Computed values

With r2SCAN molecular dynamics, we obtain for the recoil ejection of O from the surface of initially bare cubic TaN(100), then modified (added O: 2.6 per nm²) (9.244 eV primary knock-on atom O in the topmost position, 1 O–Ta bond to the slab, directed along the normal toward vacuum, 0.77 nm² cell, 0 K, one simulation) a rise of the O (at 5.46 fs) of 0.53 Å, a rise of the O (at 12.84 fs) of 1.06 Å, a rise of the O (at 23.18 fs) of 1.58 Å, a rise of the O (at 34.46 fs) of 2.02 Å and a rise of the O (at 50.81 fs) of 2.54 Å. With r2SCAN molecular dynamics, we obtain for the recoil ejection of O from the surface of clean rutile TiO2(110) surface (single trajectory, O bonded to 3 Ti atoms of the slab and 1.11 Å lower than the highest atom, given 11.02 eV of kinetic energy along the outward normal, 1.15 nm² supercell, T = 0 K) a rise of the O (at 59.42 fs) of 3.55 Å.